First-principles data

ωB97M-V/SMD//B3LYP-D4 run on aqueous AlCl₂(H₂O)-OAl(OH)₂(H₂O) + H₂O₂ reaction (Al–O cleaved, etchant O–O bond preserved, Al₂O₃ cluster model), 3 further explicit waters, etchant at 1 mol/L, a path on which the metal first binds the new group (remark: this method missed its lab check; the metal has fewer neighbors than in many solids, so may react far more easily than its film; the metal may hold too few waters; ωB97M-V's barriers on metals are below measured ones; forms with a further bridge, which can be much lower, were left out) finished: in vacuo electronic energy contribution to the free energy of activation at 25 °C = 106.9 kJ mol⁻¹, implicit-solvent correction to the activation free energy at 25 °C = -51.9 kJ mol⁻¹, ΔZPVE term in ΔG‡ (25 °C) = -2.3 kJ mol⁻¹, thermal enthalpy term ΔH‡_therm of the Gibbs energy of activation at 25 °C = -0.3 kJ mol⁻¹, −TΔ‡S (25 °C) = 0.5 kJ mol⁻¹
ωB97M-V/SMD//B3LYP-D4 run on the aqueous cleavage of the In-P bond of In(OH)2(H2O)-PH2 (a cluster model of InP) by H2SO4, 3 further explicit waters, etchant at 1 mol/L, its parts already together, a path on which the metal first binds the new group (remark: this method missed its lab check; the metal has fewer neighbors than in many solids, so may react far more easily than its film; the metal may hold too few waters; ωB97M-V's barriers on metals are below measured ones) finished: in vacuo electronic energy contribution to the free energy of activation at 25 °C = 209.0 kJ mol⁻¹, implicit-solvent correction to the activation free energy at 25 °C = -106.1 kJ mol⁻¹, ΔZPVE term in ΔG‡ (25 °C) = -16.1 kJ mol⁻¹, thermal enthalpy term ΔH‡_therm of the Gibbs energy of activation at 25 °C = -1.7 kJ mol⁻¹, −TΔ‡S (25 °C) = 2.6 kJ mol⁻¹